Simulation summary

B3LYP-D4/C-PCM with 12 explicit outer waters run on [Y(C6H4O2)(H2O)6]⁺(aq), square antiprismatic, singlet, ligand bound by 2 phenolic O; ligand, in any protonation state: catecholate finished: mean bond length from Y to the ligand's phenolic O = 2.316 Å, average yttrium–water bond length = 2.442 Å, number of H-bonds donated by the solute to the outer waters = 11, hydrogen-bond number NHB (donor: outer waters, acceptor: solute) = 6